crystal, space group, method, remark, result
Mo3Ge on a SiGe(110) substrate, -, r²SCAN with HSE06 band edges, -, Ec − EF at the interface 0.609 eV; EF − Ev at the interface 0.426 eV
Fm-3m PbTe(100) on P2/c ZnWO4(111), -, r²SCAN+rVV10, -, work of separation (WoS) 0.447 J m-2; closest atomic contact across the interface 2.49 angstrom; interfacial dipole -0.923 eV
Nb(110)/HfO2(001) (baddeleyite type) stack, -, r²SCAN+rVV10 with HSE06 band edges, -, Ec − EF at the interface 1.40 eV
tetragonal NiGeTeO6, "P42nm, No. 102", r²SCAN+U, -, magnetic moment 0.0 μB per atom
hexagonal Hf3InN2, "P63/mmc, No. 194", r²SCAN, -, magnetic moment 0.0 μB per atom
Cd(0001)/ZrW2(111) junction, -, r²SCAN+rVV10, -, work of separation (WoS) 3.54 J m-2; closest atomic contact across the interface 2.95 angstrom; contact potential difference -0.942 eV
P6222 NbSi2(10-10) on I-42d AgInSe2(101), -, r²SCAN+rVV10, -, closest atomic contact across the interface 2.34 angstrom; interfacial dipole -1.49 eV
orthorhombic strontium thioaluminate, "Cccm, No. 66", r²SCAN+rVV10, -, interfacial adhesion work W_adh with Ag(001) at the r²SCAN+rVV10 level 0.47 J m-2
TiO2(112) [I41/amd]/hexagonal GaN(11-20) junction, -, r²SCAN+rVV10, -, work of separation (WoS) 2.08 J m-2; closest atomic contact across the interface 1.85 angstrom; interfacial dipole 0.838 eV
"Zn0.6875Mg0.3125O/Zn0.625Mg0.375O heterojunction, strained to GaN (0001)", -, HSE06 + spin-orbit coupling, this method failed a lab check: barrier for holes, valence band discontinuity ΔEv (positive if higher in Zn0.6875Mg0.3125O) 0.0991 eV
InGaSb2(100) [zincblende (110)]/rhombohedral CuAlO2(01-12) junction, -, r²SCAN+rVV10, -, work of separation (WoS) 0.404 J m-2; closest atomic contact across the interface 2.41 angstrom; interfacial dipole 0.107 eV
Y4C5(010)/InP(110) junction, -, r²SCAN+rVV10, this method failed a lab check: work of separation, work of separation (WoS) 1.43 J m-2
HfSi on a ZnTe(001) substrate, -, r²SCAN, -, specific interfacial energy 1.06 J m-2
Ba on amorphous HfO2, -, r²SCAN with HSE06 band edges, a learned potential made the glass; doubtful, EF − Ev at the interface 4.57 eV
CoGa(110)/KNdTe2(0001) junction, -, r²SCAN+rVV10, this method failed a lab check: work of separation, work of separation (WoS) 0.353 J m-2
Ag(001)/rhombohedral trifluoride-structured AlF3(11−20) stack, -, r²SCAN+rVV10, this method failed a lab check: a work of adhesion's change between two substrates, interfacial cleavage energy 0.300 J m-2; W_adh (upper limit 2 × metal surface energy) 0.296 J m-2; contact angle 140 deg
Bi2O3(010)/Nb2O5(100) junction, -, r²SCAN+rVV10, -, work of separation (WoS) 0.675 J m-2; closest atomic contact across the interface 1.87 angstrom; interfacial dipole -2.13 eV
InGaP2(001) [zincblende (100)]/NaCl(100) heterojunction, -, r²SCAN+rVV10 with HSE06 band edges, -, valence band discontinuity ΔEv (positive if higher in InGaP2) 3.90 eV; conduction band discontinuity ΔEc (positive if higher in InGaP2) -1.01 eV
Sn(100)/Ga2O3(010) (β-gallia type) stack, -, r²SCAN+rVV10, -, equilibrium interfacial distance d0 2.11 angstrom
cubic protactinium mononitride, "Fm-3m, No. 225", r²SCAN, -, magnetic moment 0.0 μB per atom
CuPd(110)/trigonal boria-structured B2O3(01−11) stack, -, r²SCAN+rVV10, -, equilibrium interfacial distance d0 2.06 angstrom
Fm-3m Cu(111) on Fd-3m Ag2MoO4(110), -, r²SCAN+rVV10, -, closest atomic contact across the interface 2.00 angstrom; interfacial dipole -0.239 eV
P63/mmc C(0001) on I-42m Ag2ZnSnS4(110), -, r²SCAN+rVV10, this method failed a lab check: work of separation, work of separation (WoS) 0.205 J m-2
CoGa3(001)/SrHg(100) junction, -, r²SCAN+rVV10, -, work of separation (WoS) 2.05 J m-2; closest atomic contact across the interface 3.03 angstrom; contact potential difference 1.17 eV